First-principles data

Ge-substituted AlAs (F-43m, As-site dopant fraction 6.25%, dopant concentration 1.4×10²¹ cm⁻³), periodically doped with neutral impurities, r2SCAN cell parameters from before doping, excluding SOC / LAK on r²SCAN geometries (remark: not checked against measurements) / band-unfolding weight on the Fermi surface 60 % / Ge contribution to the band at the Fermi level 22 % / fraction of the band on the replaced host atom prior to doping, at the Fermi surface 5.1 %
amorphous 1:3:2 indium-gallium-zinc oxide, hydroxyl's O at interstitial H (charge +1) / r²SCAN with a full core hole (remark: such values missed their lab check; a learned potential made the glass; some sites include a lasting rearrangement of the glass) / photon energy at which the O K-edge cross-section first reaches 0.25 Mb, averaged over the 3 sites bonded to 1 Ga and 2 Zn (1 eV broadening, calibrated to the measured ZnO peak) 534.12 eV / photon energy at which the O K-edge cross-section first reaches 0.25 Mb, averaged over the 6 sites bonded to 1 In and 1 Ga (1 eV broadening, calibrated to the measured ZnO peak) 533.54 eV / O K-edge XAS onset energy averaged over the 4 sites coordinated by 1 In, 1 Ga and 1 Zn (at a cross section of 0.25 Mb, broadened by 1 eV, aligned to the experimental ZnO peak) 533.64 eV / photon energy at which the O K-edge cross-section first reaches 0.25 Mb, averaged over the 3 sites bonded to 1 In and 1 Zn (1 eV broadening, calibrated to the measured ZnO peak) 533.47 eV / photon energy at which the O K-edge cross-section first reaches 0.25 Mb, averaged over the 5 sites bonded to 1 In and 2 Zn (1 eV broadening, calibrated to the measured ZnO peak) 533.41 eV / O K-edge XAS centroid (528–548 eV, 1 eV broadening, calibrated to the measured ZnO peak, averaged over 35 sites) 539.43 eV
InGaZnO4, recoiling O atom, layered, Ga/Zn-ordered structure, axes b < a < c, bonded to 2 Ga and 2 Zn, 182-atom cell at 0 K, kicked along [0.54 1 0.46], 52° from pointing at a bonded neighbour, on a line that passes 1.1 Å from the In atom 4.6 Å ahead, one trajectory after a recoil of 14.3 eV / r²SCAN molecular dynamics (remark: may be off, as a trajectory didn't conserve energy well) / PKA displacement at t = 28.82 fs 2.73 angstrom / PKA displacement at t = 42.84 fs 3.26 angstrom / PKA displacement at t = 62.3 fs 3.44 angstrom / PKA displacement at t = 95.16 fs 4.10 angstrom / PKA displacement at t = 140.16 fs 3.97 angstrom / PKA displacement at t = 207.66 fs 3.98 angstrom
Si dangling bond back-bonded to three O atoms near the interface of SiO2 on Si0.75Ge0.25(001) strained to Si, 3.6 Å into the amorphous SiO2 from interface 2, total charge 0, reaction: Si• + H2O → Si-OH + H / r2SCAN (remark: one path at one site in one model; the bonds that change differ from those named; the released atom ends up bonded, not free; not checked against measurements) / final-state energy on the reaction path, measured from the unreacted neutral dangling bond and isolated H2O -1.86 eV
α-quartz SiO2(10-10) with 7.6 vicinal silanols per nm², after adsorbing 1.5 HF per nm², 1.31 nm² cell / RPBE//r²SCAN+rVV10 / vacuum level shift relative to the unmodified surface, referenced to the electrostatic potential deep in the slab 0.05 eV
H loss from cyclo[CCHCH(O)CHCH]* to the surface, giving cyclo[CCCHCH(O)CH]* + H*, on Rh(100) / harmonic transition-state theory on RPBE//rev-vdW-DF2 / log₁₀ of the forward rate constant kf (s⁻¹) at 200 °C 7.6 / log₁₀ of the forward rate constant kf (s⁻¹) at 300 °C 8.7 / log₁₀ of the forward rate constant kf (s⁻¹) at 400 °C 9.4 / lg(k_rev/s⁻¹) at 300 °C, site-normalised, unit coverages 9.0
rutile tin dioxide, Sb atom occupying a Sn lattice site next to a Zn atom occupying a Sn lattice site, charge +1, spin 1, about C1 symmetry, nucleus: Zn with 5 O at 1.95 to 2.22 Å, part of the defect, 2.29 Å from the atom with the most spin / HSE06 / zinc-67 nuclear quadrupole coupling constant (NQCC) 17.8 MHz / EFG asymmetry parameter η 0.07 / Voronoi spin population of the atom -0.003 electrons / s-orbital spin population in the atom's PAW sphere -0.003 electrons / l = 1 component of the spin population in the atom's PAW sphere -0.005 electrons / d-orbital spin population in the atom's PAW sphere 0.005 electrons
reaction 3 Al(C2H5)3(g) + 1/2 [NiCl2]2(g) → NiAl(s) + 2 Al(C2H5)2Cl(g) + 5/2 C2H4(g) + 5/2 C2H6(g) / RPBE//rev-vdW-DF2 (remark: this method missed its lab check, putting depositions too far uphill) / reaction energy from total electronic energies -4.38 eV / Gibbs free energy of reaction at 200 °C and 1 bar partial pressure of each gas -6.37 eV / Gibbs free energy of reaction at 300 °C and 1 bar partial pressure of each gas -6.76 eV / Gibbs free energy of reaction at 400 °C and 1 bar partial pressure of each gas -7.14 eV
4H-silicon carbide, vanadium atom occupying a Si lattice site, 4H polytype, charge 0, spin 1/2, on the quasi-cubic site of Si, about Cs symmetry, nucleus: Si with 4 C at 1.87 to 1.90 Å, 3.13 Å from the atom with the most spin, mean of 4 alike / DD-PBE0 on HSE06 geometries (remark: the isotropic part lacks core polarization) / isotropic part of the ²⁹Si hyperfine tensor -25.3 MHz / anisotropic ²⁹Si hyperfine constant b (A∥ = a + 2b) -1.65 MHz
V_O near the SiO2/Si(110) interface, 5.0 Å into the amorphous SiO2 from interface 1, total charge 0, reaction: Si-Si + H2 → Si-H + H-Si / HSE06 + transition-state theory with a kT/h prefactor (remark: one path at one site in one model; not checked against measurements) / log10 of the ZPE-corrected forward rate constant in s⁻¹ at 125 °C -13.5 / log10 of the ZPE-corrected forward rate constant in s⁻¹ at 400 °C -2.5 / base-10 logarithm of the reverse rate constant (s⁻¹) including zero-point energy at 125 °C -18.8 / base-10 logarithm of the reverse rate constant (s⁻¹) including zero-point energy at 400 °C -5.6
monoclinic HfO2 [P21/c], Si on Hf's site next to W on Hf's site, net spin 0 μB at charge +2 and 1 μB at charge +1 / HISS + one-dimensional multiphonon theory with HSE06 coupling (remark: other routes probably dominate; such values missed their lab check badly, and real capture can be far faster) / σn (direct multiphonon, 300 K, q = +2) 1.6e-21 cm²
hexagonal vanadium disilicide [P6222], B at a vacancy trap on the Si sublattice, B coordinated by 5 Si and 5 V / r2SCAN / QTAIM atomic charge q(B) -0.80 e / B Bader volume 11.1 Å3
YAG (YAG), Ar at an interstitial site / r²SCAN with HSE06 band edges (remark: the carriers may be the host's own; a lower state may be missing; the guest may have taken a host atom's site; a further charge may be stable) / max. stable charge state q 2 e
Ca/Sn co-doped rocksalt GaN with 4.17% Ca and 4.17% Sn on the cation sites, fully relaxed Ga44Ca2Sn2N48 supercell, one special quasi-random structure / HSE06 on r²SCAN+rVV10 geometries (remark: this method missed its lab check) / calculated band gap (counting any defect levels) 1.67 eV
amorphous oxide of In and Ga in the atomic ratio 2:1, O atom (bonded to 2 In and 1 Ga at 1.80 to 2.32 Å), melt-quench model no. 3, without defects / HSE06 on r²SCAN geometries (remark: such values missed their lab check; a learned potential made the glass) / ¹⁷O quadrupolar coupling constant C_Q 4.78 MHz
reaction Ni(CH2CHCH2)2* → Ni(CH2CHCH2)* + CH2CHCH2* on Ni-terminated δ-Ni2Si(100) (axes b < a < c) precovered with 2.9 N(CH3)2 per nm², surface cell area 1.05 nm² / harmonic transition-state theory on rev-vdW-DF2 (remark: this method missed its lab check on clean surfaces' barriers; the layer rearranges into a higher form than its reference, and a lower one may exist; DFT didn't follow the whole path; may be too fast, as any rise to the separated fragments isn't counted) / log10 of the unblocked reaction probability per gas-surface encounter at 300 °C (no blocking by the layer) 0.0
wurtzite aluminum nitride, Ge atom occupying an Al lattice site next to a Zr atom occupying an Al lattice site, charge +1, spin 1/2, about Cs symmetry, nucleus: Ge with 4 N at 1.85 to 1.89 Å, part of the defect, 3.35 Å from the atom with the most spin / HSE06 (remark: this charge is never the stable one) / ⁷³Ge quadrupolar coupling constant 12.2 MHz / EFG asymmetry parameter η 0.46 / Voronoi spin population of the atom 0.022 electrons / s-orbital spin population in the atom's PAW sphere 0.011 electrons / l = 1 component of the spin population in the atom's PAW sphere 0.009 electrons / d-orbital spin population in the atom's PAW sphere 0.001 electrons
rhombohedral bismuth telluride [R-3m], N at an interstitial site / HSE06 (remark: a lower state may be missing; spin-orbit coupling matters here, and is left out; this method missed its lab check) / (0/−1) level relative to the valence band maximum 0.10 eV / (0/−1) level's depth below the conduction band minimum 0.76 eV
ordered Hf0.5Zr0.5O2 [Pc], Fe atom occupying a Hf lattice site, polar orthorhombic phase, Hf and Zr in alternate (001) planes, charge +1, spin 5/2, about C1 symmetry, nucleus: O with 1 Fe at 2.07 Å, 1 Hf at 2.09 Å and 2 Zr at 2.11 to 2.25 Å, 2.07 Å from the atom with the most spin / HSE06 (remark: a lower, rearranged state exists) / ¹⁷O hyperfine coupling (Axx + Ayy + Azz)/3 -11.8 MHz / electron–nuclear dipolar coupling constant T for ¹⁷O (A∥ = A_iso + 2T) -4.40 MHz / eQV_zz/h at the ¹⁷O nucleus -1.32 MHz / EFG asymmetry parameter η 0.51 / Voronoi spin population of the atom 0.128 electrons / s-orbital spin population in the atom's PAW sphere 0.008 electrons
cubic Al1 Ir1 [Pm-3m], vacancy-mediated migration of Au, substitutional on the Al site, paired with V_Al / RPBE on r²SCAN geometries (remark: the same calculation in r2SCAN missed its lab check; may not be converged with the cell's size) / Ea for diffusion at constant cv 2.36 eV
single interstitial Si atom in a-W39Si23N38, starting positions at the largest voids, after relaxation, mean over sites / r2SCAN (remark: a learned potential made the glass) / atoms-in-molecules (AIM) charge on Si at the saddle of the easiest diffusion jump 1.16 e / Bader atomic volume of Si at the saddle point of the lowest-barrier jump 11.5 Å3 / local magnetic moment of Si at the transition state of the lowest-barrier jump 0 μ_B / distance from Si to its nearest atom at the easiest hop's saddle 1.72 angstrom
H interstitial in amorphous In-Al-O (In:Al = 2:1) / HSE06 (relaxed in HSE06) (remark: a learned potential made the glass; not checked against measurements; some of its traps are shallow in r2SCAN, and may ionise in a larger cell) / std. dev. across sites of the relative energy of OH with two neighboring trapped electrons vs. the hydride (charge -1) 0.43 eV
monoclinic Hf0.5Zr0.5O2, space group P21/c, doped with magnesium (6.25% of cation sites) and containing 3.12% compensating oxygen vacancies, εxx = εyy = +2% referred to the polar phase's (111) plane, this phase's own lowest-energy orientation, one SQS realization, Hf15Zr15Mg2O62 / HSE06 on r²SCAN+rVV10 geometries (remark: not checked against measurements) / HOMO energy relative to the polar Pca2_1 film, anion-aligned -0.12 eV / CBO with respect to the polar Pca21 film, aligned at the anions -0.24 eV
reaction [Pb(C5H7O2)(H2O)3]⁺ ⇌ [Pb(C5H7O2)(OH)] + 2 H2O + H⁺ in aqueous solution, ligand, in any protonation state: acetylacetonate / PBE0-D3(BJ)/SMD//B3LYP-D4 with 12 explicit outer waters (remark: the same calculation in ωB97M-V/SMD missed its lab check; the method's mean absolute error on like measurements is 2.2 log units) / acid dissociation constant (pKa) at 25 °C 7.4
amorphous 2:1:3 indium-gallium-zinc oxide, O atom (neighbours Zn at 1.86 Å (which has 4 O), Zn at 1.90 Å (4 O), In at 2.09 Å (5 O)), quenched, defect-free, sample ID 3, 1 eV broadening applied, energy calibrant: measured ZnO peak / LAK with a full core hole on r²SCAN geometries (remark: such values missed their lab check; a learned potential made the glass) / O K-edge onset energy (σ = 0.25 Mb) 531.60 eV / center of mass of the O K-edge XAS spectrum between 528 and 548 eV 538.34 eV / O K-edge XAS peak position (1st of 3 peaks) 534.6 eV / hν at the 2nd of 3 O K-edge absorption maxima 537.9 eV / hν at O K-edge XAS peak 3 of 3 544.1 eV
non-polar orthorhombic (Pbcn) HfO2 with Sr on 6.25% of the cation sites and compensating vacancies on 3.12% of the O sites, with the dopants filling adjacent cation planes in turn, normal to the polar phase's c axis, relaxed lattice, Hf30Sr2O62 simulation cell / r2SCAN (remark: not checked against measurements) / energy referenced to the polar Pca21 structure 46.4 meV per formula unit
clean Si0.25Ge0.75(001)-2×1, gain peak (mostly the Si-H stretch of SiH3 bonded to Si) in the infrared difference spectrum (after less before, reacting groups only, field normal to the surface, 20 cm-1 line width) of the step SiH4(g) → SiH3* + H* (at the two atoms of one dimer (bare Si and bare Si)), 2.5 nm² cell / r²SCAN+rVV10 (remark: not checked against measurements; the product may have lower forms) / integrated absorption intensity A gained per cell, as for one IR line of equal height 24 km/mol
amorphous Ga-Zn oxide (Ga:Zn = 5:1), Ga atom (with a share of the trapped electrons; neighbours O at 1.86, 1.87 and 1.94 Å; nearest metal Ga at 2.41 Å; 3.94 Å from the defect) at interstitial H (charge -1; as a hydroxyl; nearest metals Ga at 2.4 Å, Ga at 2.5 Å, Ga at 2.6 Å, Ga at 3.1 Å and Ga at 3.2 Å) / r2SCAN (remark: not checked against measurements; a learned potential made the glass; metals trap two of the electrons; includes a lasting rearrangement of the glass; without the cell's charged background, about 0.2 eV higher per unit of positive charge; with the core hole its sign may differ) / initial-state Ga 1s core-level shift (CLS) from the mean Ga binding energy in the defect-free film -0.01 eV / initial-state Ga 1s core-level shift (CLS) from the same atom's binding energy in the pristine structure 0.16 eV
a single Sn adatom on Ag(111), unreacted with the surface / RPBE (remark: the same calculation in r2SCAN+rVV10 missed its lab check) / E_bind vs. free atom (> 0 if bound) 2.24 eV
Er-doped antipolar orthorhombic Pbca HfO2 with 6.25% Er on the cation sites and 1.56% charge-compensating O vacancies on the O sites, εxx = εyy = -2% referred to the polar phase's (001) plane, this phase's own lowest-energy orientation, one SQS realization, Hf30Er2O63 / r2SCAN (remark: not checked against measurements) / smallest of the three pseudocubic lattice parameters 4.943 angstrom / length of the middle pseudocubic axis 5.155 angstrom / longest pseudocubic lattice constant 5.259 angstrom
c-boron phosphide, Re atom occupying a B lattice site, growth conditions chosen to minimise the dopant's formation energy, chemical potentials of -0.38 eV (Re) and -0.49 eV (B) referenced to the elements / r²SCAN with HSE06 band edges (remark: not checked against measurements) / formation energy (charge +1, Fermi level at VBM) 3.90 eV / formation energy (charge 0, Fermi level at VBM) 4.04 eV / formation energy (charge -1, Fermi level at VBM) 6.17 eV / formation energy (charge -2, Fermi level at VBM) 8.56 eV / formation energy for EF in the middle of the band gap 4.04 eV
amorphous 1:2:1 indium-gallium-zinc oxide, Zn atom (bonded to 5 O; 3.45 Å from the defect) at an O vacancy (charge +2; the missing O was bonded to 1 In and 2 Ga; nearest metals Ga at 2.0 Å, In at 2.4 Å, Ga at 3.0 Å, Ga at 3.1 Å and Ga at 3.2 Å) / LAK on r²SCAN geometries (remark: such values missed their lab check; a learned potential made the glass) / ⁶⁷Zn NQCC (C_Q) 14.3 MHz